DFT results

freestanding polar orthorhombic (Pmn2_1) HfO₂ (110) slab with 5 cation layers, indexed with a = 3.4 Å, b = 5.1 Å, c = 3.8 Å, clean slab biaxially strained by +3% by PBEsol on r2SCAN+rVV10 geometries (remark: not checked against measurements) -> surface energy (mean of both faces, relative to the equally strained crystal) 1.42 J/m2, energy relative to the bulk monoclinic (P21/c) phase without strain 615.7 meV per cation, energy of the equally strained crystal that it was cut from relative to the bulk monoclinic (P21/c) phase without strain 177.3 meV per cation, magnitude of the difference between its faces' vacuum levels 0.01 eV
M-phase (P21/c) ZrO₂ (011) film with 8 layers of metal ions and vacuum on both sides, nothing adsorbed on either face by one-shot HSE06 on r2SCAN+rVV10 orbitals and geometries (remark: not checked against measurements) -> surface energy (mean of both faces) 1.49 J/m2, energy relative to the bulk monoclinic (P21/c) phase 439.8 meV per cation
M-phase (P21/c) Hf₀.₅Zr₀.₅O₂ (1̄11) film with 2 layers of metal ions and vacuum on both sides, clean slab, Hf planes alternating with Zr planes, in-plane lattice optimized, areas referred to the as-cut slab by HSE06 on r2SCAN+rVV10 geometries (remark: not checked against measurements) -> surface energy (mean of both faces) 0.98 J/m2, energy relative to the bulk monoclinic (P21/c) phase 670.3 meV per cation, magnitude of the difference between its faces' vacuum levels 0.13 eV